free pair of neutral rhenium and osmium atoms, Φ = V/VC, with VC the bare-nucleus Coulomb repulsion, lowest electronic state found | scalar-relativistic r2SCAN (remark: not checked against measurements; lacks spin-orbit coupling, which matters here) | screening function φ(1.8 Å) -3.38e-05 | screening function φ(2 Å) -8.9e-05